When Bi on the Cu site in orthorhombic dicalcium cuprate (Ca₂CuO₃) (Immm, #71) (with 11.1% bismuth) is calculated with mBEEF, the DOS near EF (about ±0.4 eV) is 0.153 states/eV per atom.